Simulation summary

YTaO4 [P21], (100) surface, 10.2 Å film by DFT-PBEsol -> specific surface energy 1.22 J m⁻²
orthorhombic TaNb2Co3Ge2Si [#38] by DFT-PBE (remark: doubtful: the average over energy may be far from the value at the Fermi level itself, and can even change the other way) -> near-Fermi-level density of states (DOS, window half-width ≈ 0.4 eV) 0.793 states/eV per atom
hexagonal WVS2Te2 [#187] by LDA (VWN) -> near-Fermi-level density of states (DOS, window half-width ≈ 0.4 eV) 0.466 states/eV per atom, spin polarization near the Fermi level -18.85 %, highest spin magnetic moment among all atomic sites 0.613 Bohr magnetons
rhombohedral PbSiGe2 [#160], (11-20) surface, 4.2 Å film by PET-MAD-S 1.6 (machine-learned potential) -> specific surface energy 0.69 J m⁻²
trigonal ordered ZnS0.5Se0.5 [#156], (11-20) surface, 3.9 Å film by DFT (LDA) -> specific surface energy 0.46 J m⁻²
wurtzite CdS [#186], (11-20) surface, 10.5 Å film by PW91 (remark: doubtful: it includes the strain energy of another functional's geometry) -> specific surface energy 0.33 J m⁻²
rhombohedral ordered Mg0.5Zn0.5O [#166], (10-10) surface, 4.3 Å film by PBEsol+D3 (remark: doubtful: it includes the strain energy of another functional's geometry) -> specific surface energy 2.70 J m⁻²
chalcopyrite CuAlTe2, (110) surface, 8.6 Å film by revPBE -> ionization energy 4.68 eV
α-WB, (110) surface, 4.4 Å film by rev-vdW-DF2 -> E_vac − E_F 5.03 eV
monoclinic In3Ga3AsPSb4 [#8] by DFT-PBEsol (remark: doubtful: it includes the strain energy of another functional's geometry) -> formation energy referenced to the Cm phases of In3Ga3As2Sb4 and In3Ga3P2Sb4 2.603 meV per atom
trigonal InGaAlN3 [#156] by DFT-PBE -> lattice constant a 3.299 Å, lattice parameter c 16.24 Å
orthorhombic Be6P2BiAs [#42] by DFT-PBE -> atomic volume 15.1 Å^3/atom
FeNiB2 [Amm2], (010) surface, 4.4 Å film by DFT-PBE -> mean nearest-neighbour distance 1.932 Å, film thickness measured between the outermost atomic centers 2.926 Å, shortest interatomic distance d_min 1.742 Å
Si2CGe [P3m1] by DFT-PBE -> near-Fermi-level density of states (DOS, window half-width ≈ 0.4 eV) 0.172 states/eV per atom
LaH2, (111) film, about 10 Å thick by DFT-PBE -> near-Fermi-level density of states (DOS, window half-width ≈ 0.2 eV) 0.201 states/eV per atom
alpha-SnO [P4/nmm] by PBE+D3 -> calculated band gap 0.23 eV [observed: band gap = 0.7 eV (indirect, approximate)]
tetragonal ZrOS [#129], (100) surface, 7.2 Å film by DFT-r2SCAN -> specific surface energy 1.01 J m⁻²
orthorhombic ScAlPAs [#31], neutral As_Al, 32-atom cell, from the pure elements by DFT-PBEsol -> defect formation energy 1.30 eV
HfSnS4 [P2/m] by PET-OMat-S+D3(BJ) (machine-learned potential) -> atomic volume 22.2 Å^3/atom
monoclinic CSi2 [#12], (010) surface, 9.7 Å film by DFT-PBE -> calculated band gap 0.00 eV
Fe3Pt, (111) film, about 9 Å thick, with Cu for the outermost Fe by DFT-PBE -> mean nearest-neighbour distance 2.601 Å, vertical distance between the top and bottom atoms 6.487 Å, substituent–host nearest-neighbor distance in the film 2.618 Å
rhombohedral MgHgSi2S6 [#146] by WC -> ΔE_f -0.73 eV/atom
tetragonal CeFeCoP2 [#119], (100) surface, 5.6 Å film by DFT-PBE (remark: doubtful) -> E_vac − E_F 3.87 eV
Ba3GaN3, thin film exposing the (0001) face, about 8 Å thick (on the ordered crystal's own axes), with Sc for the outermost Ga by DFT-PBE -> calculated smallest direct gap 0.686 eV